Computed values

With r²SCAN, we obtain for the (001) surface of Ti5Co6Zn (space group Immm) (18.6 Å film) (remark: doubtful) a surface energy σ of 2.60 J/m².

With r2SCAN+SOC, we obtain for the (100) surface of Mg-Cu-In compound Mg4CuIn (space group C2/c, No. 15) (7.6 Å film) (remark: doubtful: it includes the strain energy of another functional's geometry) a surface energy σ of 0.92 J/m².

With PBEsol, we obtain for the (010) surface of copper cadmium indium selenide (Cu2CdIn2Se5) (space group Cm, No. 8) (8.3 Å film) a calculated direct gap Eg,dir of 0.579 eV.

With r²SCAN, we obtain for a neutral interstitial H atom in calcium platinum gallium silicide (Ca2Pt4GaSi3) (space group P-4m2, No. 115) (40-atom cell) a largest displacement magnitude among host-lattice atoms of 0.173 angstrom.

Calculations on tungsten molybdenum vanadium telluride (WMo2VTe8) (space group Pmm2, No. 25) with TASK yield a density of states within about 0.4 eV of the Fermi energy of 0.288 states/eV per atom, a DOS spin polarization near EF of -20.42 % and a largest single-site spin moment (m_max) of 1.658 μB.

Calculations on the (100) surface of Pt-In compound Pt3In (space group I4/mmm, No. 139) (6.1 Å film) with PET-OMat-S (machine-learned potential) yield a surface energy σ of 1.33 J/m².

With LDA, we obtain for the (10-10) surface of Zr-Ti-Sn compound ZrTiSn (space group P-62m, No. 189) (19.3 Å film) (remark: doubtful: it includes the strain energy of another functional's geometry) a surface energy σ of 2.24 J/m².

Calculations on rubidium potassium iodide (RbK2I3) (space group P-3m1, No. 164) with PBEsol yield a volume per atom of 44.8 A^3/atom.